First-principles data

optB88-vdW predicts that monoclinic Ba₂CaMgN₈ [C2, No. 5] (remark: doubtful: it includes the strain energy of another functional's geometry) has an alloy formation enthalpy from the C2 parent compounds BaCaN₄ and BaMgN₄ of 32.69 meV/atom.